DFT results

* rock-salt zinc(II) oxide (space group #225), neutral Zn-site vacancy, 32-atom cell, Zn-rich: optB88-vdW (remark: doubtful: it includes the strain energy of another functional's geometry) defect formation enthalpy ΔH_f 3.83 eV
* tetragonal Nb4N3, Re-on-Nb substitution (5-fold site), 1 in 20: r2SCAN near-Fermi-level density of states (DOS, window half-width ≈ 0.4 eV) 0.358 states/eV per atom
* TlSe-type In0.5Ga0.5Te (space group #140), C-on-Ga substitution, 1 in 8: r2SCAN lattice constant a 8.555 Å, unit-cell edge length c 6.685 Å, mean distance between the dopant and its 4 nearest neighbours 2.267 Å, lattice volume change on a per-atom basis -1.230 %
* Al2In3AsSb4 (space group #119): PET-MAD-S 1.6 (machine-learned potential) B_0 49 GPa
* Ge5Se3S3 (space group Cm): LDA (remark: doubtful: it includes the strain energy of another functional's geometry) energy relative to the composition-weighted average of Ge5Se6 and Ge5S6 in their C2/m forms 8.165 meV per atom
* Rb2SnBr5Cl (space group I4mm): r2SCAN (remark: doubtful) harmonic mean of the directional hole effective masses 1.154 m₀
* FeCo5 (space group Cmmm), (010) surface, 15.8 Å film: r2SCAN near-Fermi-level density of states (DOS, window half-width ≈ 0.2 eV) 0.658 states/eV per atom, maximum local spin moment 2.933 μB
* Mo6Ta(100) surface (space group #139), 4.7 Å film: SevenNet-0 (machine-learned potential) γ_surf 3.10 J/m²
* C54 titanium disilicide, Mg-on-Si substitution, 1 in 24: HSE06 energy of substitution 1.78 eV
* Ga5In3P5As3 (space group #25): DSH computed widest band gap in the vicinity of the Fermi level 1.475 eV, computed energy gap between occupied and unoccupied states 1.475 eV
* AgPt9Ta2 (space group #123): revTPSS near-Fermi-level density of states (DOS, window half-width ≈ 0.4 eV) 0.426 states/eV per atom
* barium metaniobate (BaNb2O6) (space group #12): PBEsol (remark: without LO-TO splitting) highest Γ-point phonon frequency 835 cm-1
* Zn3Ag9Sr (space group #12), neutral Zn-site vacancy (10-fold site), 26-atom cell: HSE06 near-Fermi-level density of states (DOS, window half-width ≈ 0.4 eV) 0.286 states/eV per atom
* CoNbP(10-10) surface (space group #189), 20.8 Å film: PBEsol near-Fermi-level density of states (DOS, window half-width ≈ 0.2 eV) 0.994 states/eV per atom
* CaYPt4Sn2 (space group P-6m2), (11-20) surface, 6.8 Å film: r²SCAN+SOC (remark: doubtful) near-Fermi-level density of states (DOS, window half-width ≈ 0.2 eV) 0.471 states/eV per atom
* ZnCuBa2O4 (space group #123), Li-on-Cu substitution, 1 in 4: LDA (remark: doubtful: it includes the strain energy of another functional's geometry) energy of substitution -2.27 eV